Sn-doped a-Ti0.62(Si,Ge)0.38/Si0.5Ge0.5 interface (sample 3, dopant on Si site 1 in layer 1, coordination 3 Ti + 2 Ge + 1 Si) by r²SCAN (VASP, unrelaxed) → bulk-to-site segregation energy -0.411 eV, change in n-type Schottky barrier height -0.012 eV
O-covered Ir(111) under a strain of +5% by HSE06 (VASP, free layers: 2, layers: 4) → O adsorption energy at 1/4 ML coverage -2.28 eV, adsorption energy of oxygen on increasing the coverage from 1/4 to 1/2 ML -1.27 eV, differential O adsorption energy from 1/2 to 1 ML -1.38 eV, work function shift at 1/4 ML coverage 0.25 eV
phosphorus dopant replacing silicon at film site 6, next to 8 Ti and 2 Si atoms, in sample 7 of an amorphous Ti0.50Si0.50 contact to silicon by PET-MAD (a learned potential, unrelaxed) → bulk-to-site segregation energy -0.424 eV
O hopping along Si²⁺-NH(for O)-Si⁴⁺ at a Si(001)/SiO2 interface, model B (across 22: Si-O-Si 151°) at +3.0% strain by r²SCAN (VASP, on a learned potential's structure) → formation energy (reference: atom in c-Si) 2.28 eV, diffusion barrier 1.78 eV
Σ5(210) boundary in copper modeled in a 2-fold cell with an interstitial sulfur impurity at site 1 by LDA (SIESTA, unrelaxed, basis: double-ζ polarised) → RA 0.5424 fΩ m²
In for Si in plane 1 (site 2, with 5 Ti and 2 Si as neighbours) at a contact of amorphous Ti0.50Si0.50 on Si, sample 9 by r²SCAN (VASP, relaxed) → bulk-to-site segregation energy -0.795 eV, change in n-type Schottky barrier height 0.151 eV, ΔV (doped − undoped) 3.66 Å³
a (20-23) grain boundary in Ru with C in hole 2 and S for its tight atom by PET-MAD (a learned potential, grain ang: 16, relaxed ang: 12) → E_seg per defect -0.668 eV, excess volume 0.665 Å
a Σ17(530) grain boundary in W with Cl in hole 1 and Cl in hole 3 by PET-MAD (a learned potential) → E_seg per defect -4.10 eV, grain boundary excess energy -2.03 J m⁻², excess volume 1.42 Å
substitutional As on Si site 1 of plane 4, with 4 Si nearest neighbors, in sample 11 of an amorphous Ti0.50Si0.50 contact to Si by r²SCAN (VASP, relaxed) → bulk-to-site segregation energy -0.0394 eV, change in n-type Schottky barrier height -0.394 eV, ΔV (doped − undoped) 2.38 Å³
sulfur dopant at void site 1, surrounded by 3 Ti and 6 Si atoms, in an amorphous Ti0.50Si0.50 contact layer on silicon (wide sample 1) by r²SCAN (VASP, unrelaxed) → bulk-to-site segregation energy 2.17 eV, change in n-type Schottky barrier height 0.00412 eV
Σ19(331) grain boundary in Ir with substitutional Cl at the tight site by PET-MAD (a learned potential) → E_seg per defect -2.86 eV, excess volume 1.42 Å
oxygen on Pd(111), after 30 L of O2 at 200 K by the mean of r²SCAN and BEEF-vdW → E_ads of the last O atoms -1.39 eV, mean E_ad of atomic oxygen -1.38 eV
Σ9(114) grain boundary in W, second form, with B in hole 1 and B in hole 2 and B in hole 3 by PET-MAD (a learned potential) → E_seg per defect -3.33 eV, grain boundary excess energy -0.93 J m⁻², excess volume 0.559 Å
Σ3(111) copper grain boundary modeled in a 3-fold supercell with an interstitial oxygen impurity at site 3 by r²SCAN (CP2K, on a learned potential's structure) → RA 1.838 fΩ m²
B hopping along O-Si⁴⁺-O in amorphous SiO2 with an oxygen vacancy (around 126: Si-O-Si 162° and 131°) by HSE06 hybrid DFT → formation energy (reference: atom in c-Si) 2.16 eV, energy difference for the hop (final minus initial) -1.17 eV, diffusion barrier 2.40 eV
substitutional Sb on Si site 7 (4 Ti, 2 Ge and 2 Si neighbors) in the amorphous Ti0.33(Si,Ge)0.67 contact layer on Si0.5Ge0.5 (sample 4) by a tunnelling model on r²SCAN (VASP, relaxed) → log10(contact resistivity in ohm-cm²) -9.16